Calculated properties

BaCo4InO7 [F-43m] / r2SCAN+U / magnetization M: 0.00 μB per atom
Rb2ThCl6 [P-3m1] / r2SCAN0 / magnetization M: 0.00 μB per atom
MgNi3 [Pm-3m] / r2SCAN / magnetization M: 0.35 μB per atom
Mo2CrP [I-42m] / PBE / magnetization M: 0.00 μB per atom
TiPdAs [Pnma] / PBE / magnetization M: 0.00 μB per atom
SbS2ClF6 [Cm] / rev-vdW-DF2 / magnetization M: 0.00 μB per atom
NOCl [Pnma] / HSE06+D3 / magnetization M: 0.00 μB per atom
Ba3CdN [Cmcm] / r2SCAN / magnetization M: 0.00 μB per atom